Calculations on an O atom (bonded to C and Al, and to Si of the surface) of intact adsorbed AlMe2(OiPr) on amorphous SiO2 with 4.1 OH per nm² (coverage 0.69 per nm²) with HSE06 ΔSCF on r²SCAN+rVV10 geometries (remark: its lab check passed, but had no case like this; one small patch, and a learned potential made the glass; the surface is metastable, as it has a lower form; at best metastable, as a reacted form is lower) yield an O 1s core-level binding energy (CLBE, from the surface's pre-adsorption vacuum level, aligned to one measured peak) of 538.70 eV and an O 1s binding energy shift relative to the substrate peak of 0.53 eV.

Calculations on α-molybdenum disilicide (structure optimized with r2SCAN) with LAK + Boltzmann transport with a constant mean free path (remark: the same calculation in r2SCAN missed its lab check) yield a nH(295 K) from the magnitude of the mean Hall coefficient of 0.986 ×10²² cm⁻³ and a Hall mobility μH at 295 K per nanometer of mean free path of 0.957 cm² V⁻¹ s⁻¹.

With ωB97M-V//r²SCAN+rVV10, we obtain for the reaction Al* + 3 F* + 2 HI(g) → Al vacancy + AlFI2(g) + 2 HF(g) at a top Al atom (originally bonded to 3 F and 3 O) on fluorinated α-Al2O3(0001), θ(F) = 10.2 nm⁻² (rebuilt surface geometry, in-plane cell area 1.37 nm²) (remark: r2SCAN+rVV10 missed its lab check on which materials etch; the starting site has a lower form; the surface has many rebuilt forms, and lower ones may exist) an overall ΔE per removed atom of 5.23 eV.

With optB88-vdW//rev-vdW-DF2, we obtain for the surface reaction CH3C_ads → CH3_ads + C_ads over Mo(110) (remark: not checked against measurements) a ΔEr (each adsorbed species calculated separately) of 0.02 eV.